compound & space group & system & functional & result \\
\hline
In6P5As & Cm & +2% uniaxial strain along [001] & GGA-PBEsol & volume 25.9 Å³ per atom \\
B-Ta$_{2}$O$_{5}$ & - & +0.75% (010) biaxial strain & GGA-PBEsol & hole mass (harmonic mean over directions) 3.154 m_e; energy relative to the unstrained cell 0.882 meV/atom; mean in-plane stress, positive in tension 1.993 GPa \\